RbLiSnF6 (P312)
functional: hybrid DFT (HSE06)
remark: doubtful
directionally averaged hole effective mass (harmonic mean): 6.432 mₑ

Pd2TeSeO6 (Cm), +1% uniaxial strain along [010]
functional: rVV10
remark: doubtful
directionally averaged hole effective mass (harmonic mean): 2.471 mₑ

MgLi2SiS4 (I-42m)
functional: SCAN
CBM effective mass: 0.54 mₑ

Cd2WMoN4 (P-6m2)
functional: DFT (r2SCAN)
density of states within about 0.2 eV of the Fermi energy: 0.112 states/eV per atom

C12H11Cl3CoN6 (P-1), 2 GPa
functional: SCAN0
magnetization M: 0.09 μB per atom

Ti4CoCu3 (I4mm)
functional: DFT (LDA)
density of states within about 0.2 eV of the Fermi energy: 0.840 states/eV per atom

Cr6O (P-31m)
functional: DFT (LDA)
density of states within about 0.2 eV of the Fermi energy: 1.060 states/eV per atom

2H-SiGe
functional: GFN1-xTB (tight binding)
V/N: 23.2 Å^3/atom